Computed values

crystal  case  functional  remark  ⁶¹Ni anisotropic hyperfine coupling (A_∥ − A_iso)/2 [MHz]
Si  (Ni_i–Sn_Si) defect complex, charge +1, spin 1/2, about Cs symmetry, nucleus: Ni with 5 Si at 2.26 to 2.38 Å and 1 Sn at 2.52 Å, part of the defect and with the most spin  hybrid DFT (HSE06)  transition-metal guests' couplings missed their lab check; sensitive to the k-mesh; the orbital term is left out, and may be large  44.6